First-principles data

We ran HISS on the (110) surface of Fr2NaInF6 [Fm-3m] (6.4 Å film) (remark: doubtful: it includes the strain energy of another functional's geometry) and found that its surface energy is 0.30 J/m2.
When a (110) slab of NiCuAl2 [#225] (6.2 Å thick layer) is calculated with GGA-PBEsol, the surface energy is 1.49 J/m2.
When the (010) surface of CdZnO2 [Pna21] (13.7 Å film) is calculated with MACE-MPA-0+D3(BJ) (machine-learned potential), the surface energy is 1.04 J/m2.
When the (10-10) surface of CoIn6Bi2 [P-62m] (20.7 Å film) is calculated with GGA-PBEsol (remark: doubtful: the cells may differ in a second way, such as a distortion that only some of them made, so their differences needn't come from the stated change), the surface energy is 0.37 J/m2.
When a (001) slab of B1 InSe (14.5 Å thick layer) is calculated with r2SCAN+SOC, the surface energy is 0.25 J/m2.
We ran mBEEF on a (100) slab of Ag3Cu [#129] (8.5 Å thick layer) (remark: doubtful: it includes the strain energy of another functional's geometry) and found that its surface energy is 0.92 J/m2.
When a (110) slab of RuPdP [#216] (5.9 Å thick layer) is calculated with r²SCAN, the surface energy is 1.68 J/m2.
When a (110) slab of Hf3SiN [#63] (12.9 Å thick layer) is calculated with r2SCAN+SOC (remark: doubtful: it includes the strain energy of another functional's geometry), the surface energy is 2.43 J/m2.
When the (101) surface of Ta4FeZn [P4/mcc] (3.9 Å film) is calculated with HSE06 (remark: doubtful: it includes the strain energy of another functional's geometry), the surface energy is 2.62 J/m2.
We ran r²SCAN on a (11-20) slab of ZrNb2CrC4 [#160] (7.9 Å thick layer) (remark: doubtful) and found that its surface energy is 3.04 J/m2.
We ran EAM (force field) on the (110) surface of Zr3Au [P4/mmm] (11.3 Å film) and found that its surface energy is 1.26 J/m2.
When a (11-20) slab of ordered Cd0.25Zn0.75Se0.5Te0.5 [#160] (4.2 Å thick layer) is calculated with HSE06, the surface energy is 0.21 J/m2.
We ran r²SCAN on a (010) slab of SrLaIr2Ge4 [#38] (4.4 Å thick layer) and found that its surface energy is 1.02 J/m2.
We ran HSEsol+SOC on a (110) slab of ScZrZn2 [#123] (9.2 Å thick layer) (remark: doubtful: it includes the strain energy of another functional's geometry) and found that its surface energy is 1.69 J/m2.
We ran HISS on a (100) slab of Ag7Cu2 [#2] (4.8 Å thick layer) (remark: doubtful: it includes the strain energy of another functional's geometry) and found that its surface energy is 1.05 J/m2.
When the (010) surface of Na3SbCo2O6 [C2/m] (13.6 Å film) is calculated with BLYP (remark: doubtful: it includes the strain energy of another functional's geometry), the surface energy is 0.48 J/m2.